La-substituted polar orthorhombic Hf0.5Zr0.5O2 with La on 18.8% of cation sites and 4.69% of the O sites vacant to compensate it, stress-free, one quasi-random Hf13Zr13La6O61 cell
functional: HSE
remark: not checked against measurements; the polar phase is strongly distorted
Hill-averaged bulk modulus: 180 GPa
GH: 81 GPa